DFT results

At the DFT (r2SCAN) level, monoclinic ordered Cd0.75Zn0.25S0.75Te0.25 (Pm) shows a volume of 26 Å³/atom.